Calculated properties

1. RbLi2VSe4 (space group I-42m): r2SCAN + spin-orbit coupling spin-orbit splitting energy Δ0 of the valence band 0.19 eV, SOC-induced valence-band spin splitting 31 meV, α (VB spin splitting) 0.34 eV Å, conduction band spin-splitting energy 0.00 meV